Computed values

Ti3Ni4Ge2Si2 [Immm] by SevenNet-l3i5 (machine-learned potential) -> volume 13.5 Å^3/atom
ZrSe2Cl2, sheet by HSE06 hybrid DFT -> unit cell dimension a 6.543 Å, b-axis lattice constant 12.21 Å, z_max − z_min of the atomic positions 4.253 Å